DFT results

a 3-atom Al cluster on bare RuAl(110), unreacted with the surface by DFT (PBEsol) (remark: the same calculation in r2SCAN+rVV10 missed its lab check) -> energy difference between heaped or upright and flat-lying structures (former minus latter) 1.86 eV
wurtzite AlN with Zn on 12.5% of the cation sites and Sn on 12.5% of the cation sites, stress-free, one quasi-random Al36Zn6Sn6N48 cell, uniform polarization reversal through the layered hexagonal structure by r2SCAN+rVV10 -> cell volume per cation at the saddle point 21.08 Å^3, saddle-point c/a ratio 1.301, calculated band gap Eg (at the transition state) 1.39 eV